Simulation summary

- Hf$_{3}$C$_{2}$O in C2/m: r²SCAN density 12.96 g/cm³, energy above competing phases 43 meV/atom, cohesive energy 7.91 eV/atom, states at Fermi level 0.24 per eV per atom
- intermetallic MnNi$_{15}$Zn$_{4}$ in P4/mmm: r²SCAN density 9.01 g/cm³, energy above competing phases 19 meV/atom, cohesive energy 4.07 eV/atom, states at Fermi level 0.65 per eV per atom
- Cs$_{8}$Mg$_{4}$MoO$_{4}$(SeO$_{4}$)$_{7}$·24H$_{2}$O in P1: r²SCAN density 2.97 g/cm³, energy above competing phases -1 meV/atom, cohesive energy 3.80 eV/atom
- intermetallic Fe$_{2}$Pt in I4/mmm: r²SCAN density 12.65 g/cm³, energy above competing phases 65 meV/atom, cohesive energy 5.19 eV/atom, states at Fermi level 0.62 per eV per atom
- mercury cadmium tin selenide (Hg$_{7}$Cd$_{24}$SnSe$_{32}$) in P$\bar{4}$3m: r2SCAN+rVV10 density 6.08 g/cm³, energy above competing phases 23 meV/atom, cohesive energy 2.56 eV/atom
- hafnium nickel germanide (Hf$_{3}$Ni$_{4}$Ge$_{4}$) in Immm: r²SCAN density 10.94 g/cm³, energy above competing phases 22 meV/atom, cohesive energy 5.54 eV/atom, states at Fermi level 0.30 per eV per atom
- RhAu in P4/mmm, no spin: r2SCAN+rVV10 density 16.24 g/cm³, cohesive energy 4.57 eV/atom, states at Fermi level 1.817 per eV per atom
- 2H-SnS$_{2}$ in P$\bar{3}$m1: r2SCAN+rVV10 density 4.38 g/cm³, energy above competing phases -83 meV/atom, cohesive energy 3.70 eV/atom; vs observed: density = 4.49 g/cm³, cohesive energy = 3.49 eV per atom (heats of formation)
- cesium iron fluoride (CsFeF$_{3}$) in C2/c: r2SCAN+U density 5.00 g/cm³, energy above competing phases -18 meV/atom
- Cu$_{2}$SnSe$_{2}$S in Cc, treated as non-magnetic: r²SCAN density 5.46 g/cm³, cohesive energy 3.54 eV/atom, states at Fermi level 0.008 per eV per atom
- Sr11ZnV24O72 in Pm: r²SCAN density 4.23 g/cm³, energy above competing phases 11 meV/atom, cohesive energy 5.90 eV/atom
- lithium magnesium indium selenide (LiMgInSe$_{3}$) in Cm: r2SCAN+rVV10 density 4.09 g/cm³, energy above competing phases 21 meV/atom, cohesive energy 3.52 eV/atom
- lithium chromium vanadium oxide (Li$_{3}$Cr$_{2}$VO$_{6}$) in C2/m: r²SCAN density 4.31 g/cm³, energy above competing phases 13 meV/atom, cohesive energy 5.25 eV/atom
- intermetallic LiW$_{12}$Rh$_{60}$ in Imm2, treated as non-magnetic: r²SCAN density 13.67 g/cm³, cohesive energy 5.96 eV/atom, states at Fermi level 0.727 per eV per atom
- spinel MgSc$_{2}$Se$_{4}$: r²SCAN density 4.09 g/cm³, energy above competing phases -6 meV/atom, cohesive energy 4.67 eV/atom
- β-HfNBr: r2SCAN+rVV10 density 8.23 g/cm³, energy above competing phases -157 meV/atom, cohesive energy 6.27 eV/atom